Computed values

KTaO3 (perovskite, 8 f.u. cell, 2 Nb in place of Ta), one quasi-random cell, stress-free by r2SCAN+rVV10 (remark: not checked against measurements) → energy with respect to 0.75 KTaO3 + 0.25 KNbO3 in their perovskite phases 5.9 meV per formula unit